Calculated properties

[r²SCAN+rVV10] LuScO2 (space group R-3m): calculated bandgap energy = 0.00 eV
[DFT (r2SCAN)] MgZrPtAg (space group F-43m): lattice parameter along the a axis = 6.601 Å, calculated density = 9.662 g/cm³, ⟨dNN⟩ = 2.858 Å, shortest interatomic contact = 2.858 Å
[OFR2] epsilon-iron monosilicide (space group P2_13), In at the Si position, sublattice concentration 1/16 (remark: doubtful: the moment doesn't fit the electron count, so bands are partly filled on this k-mesh): net magnetic moment of the simulation cell (spin only) = 14.09 μB, highest spin magnetic moment among all atomic sites = 1.161 μB
[PET-OMat-S (machine-learned potential)] Ta3W2Fe (space group P4/mmm), Al substituting for Fe, 1 in 4: energy of substitution = 0.13 eV
[HSEsol] Hf3ZrFe4 (space group P4/mmm): N(E) within ~0.4 eV of EF = 0.141 states/eV per atom
[PBEsol+DMFT] WMo3S6Te2 (space group P3m1), Fe at the Mo position (site 3 of 3), x_Fe = 16.7%: largest long-lived d-shell local moment in the paramagnetic state = 1.194 μB, largest instantaneous d-electron local moment = 2.041 μB
[PBEsol+DMFT] RuCoCu2 (space group P4/mmm): largest long-lived d-shell local moment in the paramagnetic state = 1.153 μB, largest instantaneous d-electron local moment = 1.661 μB, quasiparticle mass enhancement = 2.732
[r²SCAN+rVV10] Ti4Mn4Co4SnGe3 (space group P-43m): cell volume per atom = 12.3 Å^3/atom